Simulation summary

the aqueous reaction H2O + [Si(OH)(BH3)(SiH3)2]⁻ → [Si(OH)2(BH3)(SiH3)]⁻ + SiH4, undissociated molecules at 1 mol/L in pure water, no explicit solvent; r2SCAN-D4/SMD//B3LYP-D4 (remark: checked against only a few measurements); Gibbs free energy of reaction at 25 °C: -93.3 kJ mol⁻¹
the aqueous reaction CH3C(O)OOH + SiHF2(GeH3) → CH3COOH + SiF2(OH)(GeH3), undissociated molecules at 1 mol/L in pure water, no explicit solvent; LC-ωPBE-D3(BJ)/SMD//B3LYP-D4 (remark: checked against only a few measurements); Gibbs free energy of reaction at 25 °C: -457.2 kJ mol⁻¹
solution-phase reaction HF + GeH2(OH)(GeH3) → H2 + GeHF(OH)(GeH3) (solvent: water), undissociated molecules at 1 mol/L in pure water, no explicit solvent; DLPNO-CCSD(T)/CBS//B3LYP-D4 plus ωB97M-V/SMD solvation (remark: checked against only a few measurements; the continuum hydrates HF too weakly); Gibbs free energy of reaction at 25 °C: -45.3 kJ mol⁻¹
forward reaction of the aqueous equilibrium Si(NH2)3(N(CH3)2) + HF ⇌ CH3(NHCH3) + SiF(NH2)3, undissociated molecules at 1 mol/L in pure water, no explicit solvent; LC-ωPBE-D3(BJ)/SMD//B3LYP-D4 (remark: checked against only a few measurements; the continuum hydrates HF too weakly); Gibbs free energy of reaction at 25 °C: -110.7 kJ mol⁻¹